DFT results

With HSE06 (partly with r2SCAN force constants) + T-matrix and Boltzmann transport, we obtain for Li on Sn's site in rutile SnO2 (P42/mnm) (charge -3, no free-carrier scattering, 1e20 defects/cm³, 300 K, relaxation-time approximation) (remark: the same calculation in r2SCAN missed its lab check on dopants that give free carriers; the defect's scattering is probably a little low) a 50% accumulation frequency of the lattice thermal conductivity of 2.3 THz and a phonon mean-free-path threshold below which 50% of heat conduction occurs of 80 nm.